Computed values

Calculations on Ta4Mo3Cr [P4/mmm] with r²SCAN yield a density of states at the Fermi level with spin-orbit coupling of 0.69 per eV per atom.
Calculations on YMg8Ag4 [I4/mmm] with r²SCAN yield a CIELAB lightness L* of 83, an a* value of 5, a yellowness (b*) of 0.00 and a metric chroma C*_ab of 5.
With r²SCAN, we obtain for ThZnGe2 [I4/mmm] a position of the reflectivity dip of 630 nm and a reflectivity at the dip of 48 %.
With r²SCAN, we obtain for CeMgSbN [P4/nmm] an E(VB) − E(VB−1) of 0.00 eV.